Simulation summary

r2SCAN gives LaPtSn (space group P-62m) a net magnetic moment μ of 0.00 μB per atom. r2SCAN predicts that Ta2O3F4 (space group P4/mbm, no. 127) has a net magnetic moment μ of 0.00 μB per atom. r2SCAN gives Li4Ti11B6O12 (space group P-62m, no. 189) (remark: the magnetic order is undecided) a net magnetic moment μ of 0.01 μB per atom. rev-vdW-DF2 gives Cs2Cu2GeS4 (space group C222) a net magnetic moment μ of 0.00 μB per atom. r2SCAN predicts that ZnAlAsSe (space group Pmm2, no. 25) has a net magnetic moment μ of 0.00 μB per atom. r2SCAN predicts that TaPdPt2 (space group I4/mmm, no. 139) has a net magnetic moment μ of 0.00 μB per atom. r2SCAN gives D022 NbPd3 a net magnetic moment μ of 0.00 μB per atom. r²SCAN+rVV10 predicts that BaScInBr6 (space group P21) has a net magnetic moment μ of 0.00 μB per atom. r2SCAN gives Rb4K3NaO4 (space group P-43m, no. 215) a net magnetic moment μ of 0.00 μB per atom. r²SCANh gives Nb9O21(PO4) (space group C2, no. 5) a net magnetic moment μ of 0.00 μB per atom. PBEsol predicts that Rb2AgRhI6 (space group P-3m1, no. 164) has a net magnetic moment μ of 0.00 μB per atom. r2SCAN predicts that LaRhSi2 (space group Cmcm, no. 63) has a net magnetic moment μ of 0.00 μB per atom. r2SCAN predicts that LuRu3C (space group Pm-3m, no. 221) has a net magnetic moment μ of 0.00 μB per atom. r2SCAN predicts that MnPdSi (space group P-62m, no. 189) has a net magnetic moment μ of 0.00 μB per atom. r2SCAN predicts that Zr3Nb2Ge3B (space group Cmcm, no. 63) has a net magnetic moment μ of 0.00 μB per atom. r²SCAN+D4 gives GaGe3Te (space group R-3m) a net magnetic moment μ of 0.00 μB per atom.